According to HSE06, Cs2PdS2 [Cmc21] (-3.6% biaxial strain in the (100) plane, other dimensions held) (remark: doubtful: two programs disagree under PBEsol) has an E_strained − E_unstrained of 19.61 meV atom⁻¹.
According to rev-vdW-DF2, monoclinic SnS₂ [#14] (-3% (100) biaxial strain) has an E_strained − E_unstrained of 6.612 meV atom⁻¹ and a mean in-plane normal stress in the tension-positive convention of -1.114 GPa.
According to PET-OMat-S (machine-learned potential), tetragonal AgCu [#123] (-2.25% [110] uniaxial strain) has an E_strained − E_unstrained of 1.033 meV atom⁻¹ and a tension-positive uniaxial stress of -0.982 GPa.
At the SevenNet-l3i5 (machine-learned potential) level, orthorhombic Cd₃STe₂ [#44] (-3% biaxial strain in (001), no Poisson relaxation) shows an E_strained − E_unstrained of 16.18 meV atom⁻¹ and a mean in-plane normal stress in the tension-positive convention of -2.832 GPa.
At the PET-OMAD-S (machine-learned potential) level, rhombohedral AgZnIn₂ [#166] (+2.4% biaxial strain in (0001), no Poisson relaxation) shows an E_strained − E_unstrained of 7.969 meV atom⁻¹ and a mean in-plane normal stress in the tension-positive convention of 2.483 GPa.
According to SevenNet-0 (machine-learned potential), tetragonal CsLaSn₂O₆ [#123] (-1% [001] uniaxial strain) has an E_strained − E_unstrained of 0.946 meV atom⁻¹ and a tension-positive uniaxial stress of -2.136 GPa.
At the SG4 level, monoclinic ordered HgGeP₀.₅As₁.₅ [#5] (+1% biaxial strain in (001), no Poisson relaxation) shows an E_strained − E_unstrained of 2.087 meV atom⁻¹ and a mean in-plane normal stress in the tension-positive convention of 1.459 GPa.
At the PET-OMat-S+D3(BJ) (machine-learned potential) level, triclinic C₂₄H₁₈N₆ [#2] (+2.4% (010) biaxial strain) shows an E_strained − E_unstrained of 0.721 meV atom⁻¹ and a mean in-plane normal stress in the tension-positive convention of 0.265 GPa.
At the MACE-MPA-0 (machine-learned potential) level, rhombohedral Cd₂CrAl₃O₈ [#166] (+1.12% shear, axes [112̄0] and [0001]) shows an E_strained − E_unstrained of 0.257 meV atom⁻¹ and a τ of 0.662 GPa.
According to r2SCAN, hexagonal Y₆CoBiSb [#174] (+3% biaxial strain in (101̄0), no Poisson relaxation) has an E_strained − E_unstrained of 19.21 meV atom⁻¹ and a mean in-plane normal stress in the tension-positive convention of 3.509 GPa.
At the PET-OMat-S (machine-learned potential) level, Ta6Mo [I4/mmm] (-4.5% biaxial strain in the (110) plane, other dimensions held) shows an E_strained − E_unstrained of 105.5 meV atom⁻¹ and a mean in-plane normal stress in the tension-positive convention of -23.57 GPa.
At the r2SCAN level, rhombohedral MgIn₂HfO₆ [#148] (-0.5% [11̄00] uniaxial strain) shows an E_strained − E_unstrained of 0.251 meV atom⁻¹ and a tension-positive uniaxial stress of -1.063 GPa.
According to MACE-MPA-0 (machine-learned potential), antifluorite K2ReCl6 [Fm-3m] (+1.5% uniaxial strain along [001]) (remark: not the ground state) has an E_strained − E_unstrained of 0.277 meV atom⁻¹ and a tension-positive uniaxial stress of 0.206 GPa.
At the rev-vdW-DF2 level, trigonal ordered HfS₀.₅Se₁.₅ [#156] (-3% (0001) biaxial strain) shows an E_strained − E_unstrained of 20.38 meV atom⁻¹ and a mean in-plane normal stress in the tension-positive convention of -4.461 GPa.
According to r2SCAN, SrCaZnP2 [Cmc21] (-3% biaxial strain in the (001) plane, other dimensions held) has an E_strained − E_unstrained of 22.57 meV atom⁻¹ and a mean in-plane normal stress in the tension-positive convention of -5.391 GPa.
At the r²SCAN+SOC level, rhombohedral Sr₂Cu₂Al [#166] (-1.2% (0001) biaxial strain) (remark: doubtful) shows an E_strained − E_unstrained of 3.354 meV atom⁻¹.
At the SevenNet-l3i5 (machine-learned potential) level, orthorhombic Cd₂Pb₃Sn₃S₈ [#25] (+1% [100] uniaxial strain) shows an E_strained − E_unstrained of 0.368 meV atom⁻¹ and a tension-positive uniaxial stress of 0.475 GPa.
At the GFN1-xTB (tight binding) level, orthorhombic ordered Sn₀.₃Ge₀.₄Si₀.₃ [#44] (+1.5% (001) biaxial strain) shows an E_strained − E_unstrained of 2.996 meV atom⁻¹ and a mean in-plane normal stress in the tension-positive convention of 1.198 GPa.
At the GFN1-xTB (tight binding) level, Ga8P4As3Sb [P3m1] (+2% uniaxial strain along [11-20]) shows an E_strained − E_unstrained of 2.333 meV atom⁻¹ and a tension-positive uniaxial stress of 1.615 GPa.
According to PET-OMat-S (machine-learned potential), NbAu [P4/mmm] (-1% biaxial strain in the (001) plane) has an E_strained − E_unstrained of 2.341 meV atom⁻¹ and a mean in-plane normal stress in the tension-positive convention of -1.738 GPa.
According to PBEsol, cubic Cs₂NaZnF₆ [#225] (+1% (111) biaxial strain) has an E_strained − E_unstrained of 0.740 meV atom⁻¹ and a mean in-plane normal stress in the tension-positive convention of 0.715 GPa.
At the r2SCAN level, tetragonal NbTe₄ [#124] (-0.75% (100) biaxial strain) shows an E_strained − E_unstrained of 1.075 meV atom⁻¹ and a mean in-plane normal stress in the tension-positive convention of -0.721 GPa.
According to r2SCAN, GeSi2 [P-3m1] (+1.2% biaxial strain in the (0001) plane) has an E_strained − E_unstrained of 3.928 meV atom⁻¹ and a mean in-plane normal stress in the tension-positive convention of 2.564 GPa.
At the PET-OMat-S (machine-learned potential) level, trigonal ZnBi₂ [#164] (+1.8% shear, axes [11̄00] and [0001]) (remark: doubtful: it relaxed to a cell whose proportions differ from the given one's by over 8%) shows an E_strained − E_unstrained of -0.419 meV atom⁻¹ and a τ of -0.078 GPa.